DFT results

DFT-PBEsol run on N diffusion along the Σ5(310)[001] symmetric tilt GB in bcc Ta (remark: the same calculation in r2SCAN missed its lab check) finished: relative energy of substitutional N, referenced to the most stable N state there = 0.93 eV, E(N_i) − E(most stable N state there) = 0.00 eV
RPBE run on N diffusion in bulk hcp Ti (remark: the same calculation in r2SCAN missed its lab check) finished: relative energy of substitutional N, referenced to the most stable N state there = 2.54 eV, E(N_i) − E(most stable N state there) = 0.00 eV